Within r2SCAN+U, MnFeSiO4 (Pnma, no. 62) (temp. 600 K) is found to have a median free path (heat carriers) of 6.1 nm, a median speed (heat carriers) of 3.3 km/s and a median lifetime (heat carriers) of 1.7 ps.
Within r²SCAN, ZnTiNb2O8 (P2, no. 3) is found to have a mean phonon frequency (Zn) of 159 cm-1, a mean phonon frequency (Ti) of 290 cm-1, a mean phonon frequency (Nb) of 242 cm-1 and a mean phonon frequency (O) of 438 cm-1.
Free carriers (electrons) in BaZn(BO3)F (P-6, no. 174) was studied in HSE06+SOC, where its Seebeck coefficient at 600 K (doping 1e+18 per cm³) equals -492 μV/K, its Seebeck coefficient at 600 K (doping 1e+19 per cm³) equals -297 μV/K and its Seebeck coefficient at 600 K (doping 1e+20 per cm³) equals -123 μV/K.
SrWF5 (C2/c) was studied in r2SCAN+U, where its isochoric specific heat at 298 K equals 0.416 J/(g K).
Within HSE06+SOC, free carriers (electrons) in CaGeF6 (Fm-3m, no. 225) is found to have a Seebeck coefficient at 900 K (doping 1e+18 per cm³) of -580 μV/K, a Seebeck coefficient at 900 K (doping 1e+19 per cm³) of -383 μV/K, a Seebeck coefficient at 900 K (doping 1e+20 per cm³) of -194 μV/K and a Seebeck coefficient at 900 K (doping 1e+21 per cm³) of -59 μV/K.
Within r2SCAN+rVV10, Lu2MnSe4 (Fd-3m) is found to have a mean on site force constant (Lu) of 131 N/m, a mean on site force constant (Mn) of 90 N/m and a mean on site force constant (Se) of 109 N/m.
HfS2 (Fd-3m, no. 227) was studied in r²SCAN, where its highest polar longitudinal frequency equals 318 cm-1.
Within r2SCAN+SOC, InSbS3 (Pnma, no. 62) is found to have a undoped conductivity over relaxation time (900 K) of 0.00056 ×10¹⁸ per Ω m s.